Computed values

| crystal | symmetry | method | result |
|---|---|---|---|
| Cr3Al4 | I4/mmm | HSE06 hybrid DFT | DOS near EF (about ±0.4 eV) 0.266 states/eV per atom; electron spin polarization in an energy window around EF -21.90 %; maximum atom-resolved spin moment 2.477 μ_B |
| Li3SbNi2O6 | C2/m | r²SCAN+rVV10 | heat of formation -1.81 eV per atom |